Computed values

With PET-MAD-S 1.6 (machine-learned potential), we obtain for a free-standing 2D crystal of carbon (+2% in-plane uniaxial strain perpendicular to the shortest lattice vector, other dimensions fixed) an energy relative to the unstrained cell of 9.372 meV/atom and a uniaxial stress, positive in tension of 5.705 N/m.